First-principles data

| compound | space group | case | theory | remark | result | experiment |
|---|---|---|---|---|---|---|
| rhombohedral FeScO$_{3}$ | R32, rhombohedral | substitutional platinum on the scandium site, site fraction 1/8 | DFT (PBE) | not the ground state | calculated energy gap between occupied and unoccupied states 0.000 eV; calculated largest eigenvalue gap in the neighborhood of the Fermi level 0.205 eV | - |
| tetragonal AuIrMn$_{2}$ | P4/mmm, tetragonal | - | MACE-MPA-0 (machine-learned potential) | not the ground state | compression modulus 141 GPa | - |
| monoclinic TiNaAgO$_{3}$ | C2/c, monoclinic | - | DFT (PBEsol) | - | average distance from Ag to its 4 nearest neighbors 2.646 Å | - |
| tetragonal Al$_{3}$AuLa | I4mm, tetragonal | neutral interstitial nitrogen atom, calculated in a cell of 25 atoms | DFT (PBEsol) | - | maximum host-atom displacement 0.275 Å | - |
| tetragonal Si$_{5}$C | I-4m2, tetragonal | (1 0 0) slab, slab thickness 3.6 Å, H-passivated | PBE+D3 | - | EA 3.3 eV | - |
| FeMoSi2 | P21 | - | r2SCAN meta-GGA | - | density of states N(E) averaged over approximately E$_{F}$ ± 0.2 eV 0.552 states/eV per atom; spin polarisation near the Fermi level -35.16 %; maximum spin magnetic moment on a single atom 1.822 μ_B | - |
| W2S3Se | Pmn21 | sheet, 1 layer | DFT-LDA | doubtful | EA 4.2 eV | - |
| Ge4STe3 | Pm | - | DFT (PBE) | - | calculated largest eigenvalue gap in the neighborhood of the Fermi level 0.403 eV; calculated energy gap between occupied and unoccupied states 0.403 eV | - |
| WGeSi | - | (100) film, about 8 Å thick, with V for the outermost Ge | DFT-LDA | - | density of states N(E) averaged over approximately E$_{F}$ ± 0.2 eV 0.747 states/eV per atom; spin polarisation near the Fermi level 18.00 %; maximum spin magnetic moment on a single atom 0.678 μ_B | - |
| ZrTiN | Cmmm | - | PET-MAD-S 1.6 (machine-learned potential) | - | cell volume per atom 14 Å^3/atom | - |
| orthorhombic SnCuNi$_{2}$ | Ama2, orthorhombic | - | DFT (PBE) | - | calculated band-gap energy 0.0 eV | - |
| tetragonal FeAgAs | P4/nmm, tetragonal | (0 0 1) slab, 18.3 Å thick layer | DFT (PBEsol) | doubtful | density of states N(E) averaged over approximately E$_{F}$ ± 0.2 eV 0.494 states/eV per atom | - |
| monoclinic Al$_{3}$P$_{2}$As | Cm, monoclinic | - | PBE+D3(BJ) | doubtful: it includes the strain energy of another functional's geometry | enthalpy of formation -0.5 eV atom⁻¹ | - |
| Mg3Bi | Pm-3m | (111) surface, 10.5 Å film | PBE+D3(BJ) | doubtful: it includes the strain energy of another functional's geometry | E$_{surf}$ 0.7 J/m^2 | - |
| cubic HgCdRb$_{2}$F$_{6}$ | Fm-3m, cubic | - | DFT (PBE) | - | compression modulus 52 GPa | - |
| hexagonal FeMnIn$_{2}$O$_{6}$ | P-6m2, hexagonal | neutral vacancy on the indium sublattice, 30-atom supercell, referenced to the pure elements | DFT-LDA | doubtful: it includes the strain energy of another functional's geometry | ΔE$_{f}$ 4.7 eV | - |
| molybdomenite (lead(II) selenite) | - | - | DFT (PBEsol) | - | calculated minimum direct band gap 2.643 eV | band gap 3.17 eV |
| MgO | Fm-3m | (110) surface, 22.5 Å film | PBE+D3(BJ) | doubtful: it includes the strain energy of another functional's geometry | E$_{surf}$ 2.7 J/m^2 | MgO (Fm-3m): mean surface energy 1 J/m² (298 K, in vacuum or inert gas) |
| α-anhydrous cadmium sulfate | Pmn2$_{1}$, orthorhombic | substitutional nitrogen on the oxygen site (site 3 of 3), site fraction 1/16 | DFT (PBEsol) | - | a 6.678 Å; lattice constant b 4.683 Å; lattice parameter c 4.722 Å; average distance from the dopant atom to the nearest neighboring atom 1.595 Å; ΔV$_{atom}$/V$_{atom}$ 0.290 % | - |
| RbKS3 | Cmc21 | - | optB88-vdW | - | reciprocal of the direction-averaged inverse hole effective mass 2.518 mₑ | - |
| cobalt monoaluminide (CoAl) | - | (001)-oriented film, around 12 Å in thickness, indices relative to the ordered structure's axes | RPBE | - | magnetic moment per atom 0.2 Bohr magnetons per atom | - |
| α-moly disilicide | I4/mmm, tetragonal | neutral vacancy on the silicon sublattice, calculated in a cell of 27 atoms | DFT (PBEsol) | - | density of states N(E) averaged over approximately E$_{F}$ ± 0.4 eV 0.374 states/eV per atom | - |
| Ta2TiMoS8 | Pmm2 | neutral Ta vacancy (site 2 of 2), 24-atom cell | rev-vdW-DF2 | - | density of states N(E) averaged over approximately E$_{F}$ ± 0.4 eV 0.584 states/eV per atom | - |
| rhombohedral ordered PbS$_{0.6}$Se$_{0.4}$ | R-3m, rhombohedral | (11-20) slab, 8.5 Å thick layer | DFT-LDA | - | ionization energy 4.8 eV | - |